Computed values

At the PBE0-D3(BJ)//ωB97X-D3(BJ) level, the gas-phase dissociation SnCl2(NMe2) → SnCl2 + NMe2 (remark: not checked against measurements) shows a BDE(0 K) of 1.05 eV.
According to CCSD(T)//ωB97X-D3(BJ), the gas-phase dissociation InH(OMe) → In(OMe) + H (remark: not checked against measurements) has a BDE(0 K) of 0.81 eV.
According to CCSD(T)//ωB97X-D3(BJ), the gas-phase dissociation AlH2(NMe3) → AlH2 + NMe3 (remark: not checked against measurements) has a BDE(0 K) of 1.25 eV.
According to r2SCAN-D4//ωB97X-D3(BJ), the gas-phase dissociation Ru(CO)3(NMe3) → Ru(CO)2(NMe3) + CO (remark: not checked against measurements) has a BDE(0 K) of 1.92 eV.
At the CCSD(T)//ωB97X-D3(BJ) level, the gas-phase dissociation YCl2(NHMe) → YCl2 + NHMe (remark: not checked against measurements) shows a BDE(0 K) of 4.07 eV.
At the CCSD(T)//ωB97X-D3(BJ) level, the gas-phase dissociation BMe(OMe) → B(OMe) + CH3 (remark: not checked against measurements) shows a BDE(0 K) of 2.27 eV.
According to B2GP-PLYP-D3(BJ)//ωB97X-D3(BJ), the gas-phase dissociation Nb(NtBu)H2 → Nb(NtBu)H + H (remark: not checked against measurements) has a BDE(0 K) of 2.95 eV.
At the PBE0-D3(BJ)//ωB97X-D3(BJ) level, the gas-phase dissociation RhMe(CO) → Rh(CO) + CH3 (remark: not checked against measurements) shows a BDE(0 K) of 2.27 eV.
According to r2SCAN-D4//ωB97X-D3(BJ), the gas-phase dissociation BMe2(SMe) → BMe(SMe) + CH3 (remark: not checked against measurements) has a BDE(0 K) of 3.96 eV.
According to PBE0-D3(BJ)//ωB97X-D3(BJ), the unimolecular decomposition of CH$_2$OH(g) to HOCH(g) and H(g) (parent molecule: hydroxymethyl radical) (remark: not checked against measurements) has a BDE(0 K) of 3.67 eV.
At the PBE0-D3(BJ)//ωB97X-D3(BJ) level, the gas-phase dissociation tBuI → tBu + I (parent molecule: tert-butyl iodide) (remark: not checked against measurements) shows a BDE(0 K) of 2.19 eV.
According to PBE0-D3(BJ)//ωB97X-D3(BJ), the gas-phase dissociation PH2(OEt) → PH(OEt) + H (remark: not checked against measurements) has a BDE(0 K) of 3.17 eV.
According to B2GP-PLYP-D3(BJ)//ωB97X-D3(BJ), the gas-phase dissociation Ge(OMe)3 → Ge(OMe)2 + OCH3 (remark: not checked against measurements) has a BDE(0 K) of 1.52 eV.
According to ωB97M-V//ωB97X-D3(BJ), the gas-phase dissociation AlMeCl → AlMe + Cl (remark: not checked against measurements) has a BDE(0 K) of 3.51 eV.
According to PBE0-D3(BJ)//ωB97X-D3(BJ), the gas-phase dissociation InMe(NMe3) → In(NMe3) + CH3 (remark: not checked against measurements) has a BDE(0 K) of 2.20 eV.
According to r2SCAN-D4//ωB97X-D3(BJ), the unimolecular decomposition of FeBr$_2$(CO)(g) to FeBr(CO)(g) and Br(g) (remark: not checked against measurements) has a BDE(0 K) of 2.80 eV.
According to r2SCAN-D4//ωB97X-D3(BJ), the gas-phase dissociation Fe(C2Me2)(CO)3 → Fe(C2Me2)(CO)2 + CO (C2Me2: 2-butyne) (remark: not checked against measurements; the double hybrid and the other functionals disagree) has a BDE(0 K) of 1.89 eV.
According to PBE0-D3(BJ)//ωB97X-D3(BJ), the gas-phase dissociation SiH(NHtBu) → SiH + NHtBu (remark: not checked against measurements) has a BDE(0 K) of 4.21 eV.
According to CCSD(T)//ωB97X-D3(BJ), the gas-phase dissociation AlMe2(nPr) → AlMe2 + nPr (remark: not checked against measurements) has a BDE(0 K) of 3.35 eV.
At the CCSD(T)//ωB97X-D3(BJ) level, vapor-phase (COF)$_2$ splitting into two neutral FCO species (parent molecule: oxalyl fluoride) (remark: not checked against measurements) shows a BDE(0 K) of 3.64 eV.
At the PBE0-D3(BJ)//ωB97X-D3(BJ) level, the gas-phase dissociation InEt3 → InEt2 + C2H5 (remark: not checked against measurements) shows a BDE(0 K) of 2.30 eV.
At the r2SCAN-D4//ωB97X-D3(BJ) level, the unimolecular decomposition of YHCl$_2$(g) to YHCl(g) and Cl(g) (remark: not checked against measurements) shows a BDE(0 K) of 5.36 eV.
At the ωB97M-V//ωB97X-D3(BJ) level, CF$_3$CH=CHF(g) dissociating to CF$_3$CCHF(g) and H(g) (parent molecule: (E)-1,3,3,3-tetrafluoropropene) (remark: not checked against measurements) shows a BDE(0 K) of 5.01 eV.
At the B2GP-PLYP-D3(BJ)//ωB97X-D3(BJ) level, the unimolecular decomposition of CHClBrI(g) to CHBrI(g) and Cl(g) (remark: not checked against measurements) shows a BDE(0 K) of 3.09 eV.
At the PBE0-D3(BJ)//ωB97X-D3(BJ) level, the gas-phase dissociation RhCl(CO)3 → Rh(CO)3 + Cl (remark: not checked against measurements) shows a BDE(0 K) of 3.61 eV.
At the ωB97M-V//ωB97X-D3(BJ) level, the gas-phase dissociation Ru(CO)4(thf) → Ru(CO)4 + THF (thf: tetrahydrofuran) (remark: not checked against measurements) shows a BDE(0 K) of 0.66 eV.
At the r2SCAN-D4//ωB97X-D3(BJ) level, bond scission in a free Pb(OH)$_4$ molecule to form Pb(OH)$_3$ and OH (remark: not checked against measurements) shows a BDE(0 K) of 2.25 eV.
At the r2SCAN-D4//ωB97X-D3(BJ) level, the unimolecular decomposition of AlF$_2$I(g) to AlFI(g) and F(g) (remark: not checked against measurements) shows a BDE(0 K) of 6.40 eV.
According to PBE0-D3(BJ)//ωB97X-D3(BJ), the gas-phase dissociation AlMe2(NCO) → AlMe(NCO) + CH3 (remark: not checked against measurements) has a BDE(0 K) of 3.43 eV.
At the CCSD(T)//ωB97X-D3(BJ) level, the gas-phase dissociation isoprene → CH3CCH2 + C2H3 (parent molecule: 2-methyl-1,3-butadiene) (remark: not checked against measurements) shows a BDE(0 K) of 4.81 eV.
According to PBE0-D3(BJ)//ωB97X-D3(BJ), the gas-phase dissociation GeH2(NHMe2) → GeH(NHMe2) + H (remark: not checked against measurements) has a BDE(0 K) of 2.91 eV.
According to ωB97M-V//ωB97X-D3(BJ), the gas-phase dissociation SnMeF2 → SnF2 + CH3 (remark: not checked against measurements) has a BDE(0 K) of 0.76 eV.